Simulation summary

| Formula | Case | Theory | Remark | Result |
|---|---|---|---|---|
| diamond (carbon) | point defect Pt_C, charge -2, spin 1, about C3v symmetry, nucleus: C with 4 C at 1.54 to 1.57 Å, 2.91 Å from the atom with the most spin, mean of 6 alike | DD-PBE0 on HSE06 geometries | the ground state is unsure | isotropic HFCC for ¹³C 8.77 MHz; anisotropic ¹³C HFC A_aniso (A∥ = A_iso + 2A_aniso) 0.57 MHz; N↑ − N↓ in the atom's Voronoi cell 0.014 electrons |
| 4H-silicon carbide | point defect Sc_Si, 4H polytype, charge 0, spin 1/2, on the quasi-cubic site of Si, about Cs symmetry, nucleus: C with 3 Si at 1.83 to 1.84 Å and 1 Sc at 2.11 Å, 3.57 Å from the atom with the most spin, mean of 2 alike | HSE06 | - | isotropic HFCC for ¹³C 2.38 MHz; anisotropic ¹³C HFC A_aniso (A∥ = A_iso + 2A_aniso) 3.89 MHz; N↑ − N↓ in the atom's Voronoi cell 0.035 electrons; integrated s spin density inside the atomic PAW sphere 0.001 electrons; PAW-sphere p spin population of the atom 0.020 electrons |